Computed values

According to GGA-PBEsol, a neutral As vacancy in Y10Sn3As3 (P-62m) (32-atom cell, from the pure elements) has a formation energy of 4.41 eV. According to HSE06, neutral $\mathrm{Cr_{i}}$ in TlCrOsO$_6$ (P312) (27 atoms per supercell, pure elements as reference) (remark: doubtful: it includes the strain energy of another functional's geometry) has a formation energy of -5.91 eV.